DFT results

compound, symmetry, system, functional, remark, result, expt.
LiSrP, P-6m2, +2.4% biaxial strain in the (11-20) plane, AM05, without LO-TO splitting, highest-frequency Γ mode without LO–TO splitting 434 1/cm, -
rhombohedral SnSiGe2, R3m, at 1 gigapascals, r²SCAN, -, relative change in volume ΔV/V_0 -1.459 %, -
tetragonal BaSrCa2P2O, I4mm, -, HSE06, -, unit-cell edge length a 4.600 angstrom; unit cell dimension c 16.29 angstrom; density 3.692 g/cm3; mean NN distance 2.667 angstrom; shortest center-to-vertex distance in the P coordination polyhedron 3.086 angstrom; maximum first-shell P–neighbour separation r_max 3.355 angstrom, -
rutile SnO2, P42/mnm, +3.6% biaxial strain in the (110) plane, LDA, -, calculated minimum direct energy gap 0.282 eV, "unstrained SnO2 (tetragonal, P42/mnm): band gap = 3.54 eV (300 K)"
Ti4RuPd, P4/mmm, -, PET-MAD-S 1.6 (machine-learned potential), -, B_0 132 GPa, -
rhombohedral ZnAl4Sb4S, R3m, +2.25% [0001]/[1-100] shear strain, GGA-PBEsol, -, lowest zone-center optical phonon frequency (negative if imaginary) 36.11 1/cm, -
V2AgGa, P4/mmm, -, MACE-MPA-0 (machine-learned potential), -, G_Hill 37.86 GPa; polycrystalline Young's modulus (Hill) 104.3 GPa; elastic tensor component C11 150.5 GPa; elastic tensor component C12 144.8 GPa; elastic tensor component C13 112.0 GPa; elastic tensor component C33 246.0 GPa, -
trigonal CoNiCuAl2 intermetallic, P3m1, -, r²SCAN, -, DOS within ~0.2 eV of E_F 0.541 states/eV per atom, -
trigonal BaBeSbH, P3m1, -, RPA@r2SCAN, -, E_form -0.76 eV/atom, -
rhombohedral In4BP2Sb3, R3m, -, LDA, -, volume 26.8 A^3/atom, -
HfSe, P-6m2, -, SevenNet-l3i5 (machine-learned potential), -, volume 19.6 A^3/atom, -
hexagonal Ta4AuC2As, P-6m2, -, GGA-PBEsol, -, B_0 235 GPa, -